Simulation summary

Ti2Pd3 in Cmcm, neutral vacancy on the Pd sublattice (V_Pd), 8g site at (0.19, 0.72, 0.25), under Pd-rich conditions
functional: r2SCAN
ΔEf: 2.05 eV

CaRh3B2 in P6/mmm, neutral Ca vacancy, Ca-rich
functional: r2SCAN
ΔEf: 1.83 eV

Sb2TeSe2 in R3m, neutral Se vacancy, site 3a at 0 0 0.6, Se-rich
functional: r2SCAN+rVV10
ΔEf: 1.68 eV

AgIn3P2Se2 in P-4m2, neutral P vacancy, P-rich
functional: r2SCAN+rVV10
ΔEf: 2.98 eV

Ba4Ag4Si2Te9 in Pbam, neutral vacancy on the Ba sublattice (V_Ba), in the barium-rich limit
functional: r2SCAN+rVV10
ΔEf: 5.08 eV

Pd8Te in I4/mmm, neutral vacancy on the Te sublattice (V_Te), in the tellurium-rich limit
functional: r2SCAN
ΔEf: 2.49 eV

LaY3S6 in P21/m, neutral vacancy on the Y sublattice (V_Y), lattice site 2e, (x, y, z) = (0.44, 0.25, 0.33), at the Y-rich chemical potential
functional: r2SCAN
ΔEf: 8.78 eV

Mg3Mo2Al18 in Fd-3m, neutral vacancy on the Mo sublattice (V_Mo), in the molybdenum-rich limit
functional: r2SCAN
ΔEf: 2.24 eV

Tb2S3 (terbium(III) sulfide) in Pnma, neutral vacancy on the S sublattice (V_S), S-rich growth conditions, 4c site at fractional coordinates (0.27, 0.25, 0.2)
functional: r2SCAN
ΔEf: 2.21 eV

Ba3Fe3NbSi2O14 in P321, neutral vacancy on the Nb sublattice (V_Nb), in the niobium-rich limit
functional: r2SCAN+U
ΔEf: 14.45 eV

InSbSe2 in R-3m, neutral vacancy on the Se sublattice (V_Se), in the selenium-rich limit
functional: r2SCAN+rVV10
remark: ends as Sb on Se's site beside a vacancy of Sb
ΔEf: 0.48 eV

Ni8GeSi7 in P-1, neutral vacancy on the Ge sublattice (V_Ge), in the germanium-rich limit
functional: r2SCAN
ΔEf: 1.26 eV

Sm2ErYP4 in P2/m, neutral vacancy on the Er sublattice (V_Er), in the erbium-rich limit
functional: r2SCAN
ΔEf: 7.66 eV

gamma-Sr2GeSe4, neutral vacancy on the Ge sublattice (V_Ge), in the germanium-rich limit
functional: r2SCAN+rVV10
remark: ends as Se on Ge's site beside a vacancy of Se
ΔEf: 3.23 eV

NiPdAs in P-62m, neutral vacancy on the Pd sublattice (V_Pd), in the palladium-rich limit
functional: r2SCAN
ΔEf: 0.25 eV

Ge2Sb2Se5 in P-3m1, neutral vacancy on the Ge sublattice (V_Ge), in the germanium-rich limit
functional: r2SCAN+rVV10
ΔEf: -0.18 eV

Ba5Sb4 in Cmce, neutral vacancy on the Sb sublattice (V_Sb), 8f site at (0, 0.11, 0.61), Sb-rich conditions
functional: r2SCAN+rVV10
ΔEf: 2.21 eV

CaO3 in Aea2, neutral vacancy on the O sublattice (V_O), Wyckoff 4a, (x, y, z) = (0, 0, 0.47), O-rich chemical potentials
functional: r2SCAN
ΔEf: 0.28 eV

BaBiO(BO3) in Pnma, neutral B vacancy, B-rich
functional: r2SCAN
ΔEf: 8.98 eV

B2 ScRh in Pm-3m, neutral vacancy on the Sc sublattice (V_Sc), in the scandium-rich limit
functional: r2SCAN
ΔEf: 3.40 eV

delafossite CuScO2 in R-3m, neutral O vacancy, O-rich
functional: r2SCAN
ΔEf: 5.67 eV

D03-ordered triiron aluminide, neutral vacancy on the Fe sublattice (V_Fe), Fe-rich growth conditions, 8c site at fractional coordinates (0.25, 0.25, 0.25)
functional: r2SCAN
ΔEf: 0.46 eV

EuRh2P2 in I4/mmm, neutral vacancy on the Rh sublattice (V_Rh), in the rhodium-rich limit
functional: r2SCAN
ΔEf: 1.08 eV

Zr5CoPb3 in P63/mcm, neutral vacancy on the Zr sublattice (V_Zr), 4d (1/3, 2/3, z) with z = 0, Zr-rich chemical potentials
functional: r2SCAN
ΔEf: 1.55 eV